Within r²SCAN, Mg2Cu4Al3 (space group Cmce) is found to have a L* (CIELAB colour) of 81, a CIELAB red-green coordinate a* of 8, a b* value of -6 and a chroma (C*_ab) of 10. CoSi2Zr3 (space group Pnma, orthorhombic) was studied in r²SCAN, where its calculated band gap equals 0.0 eV.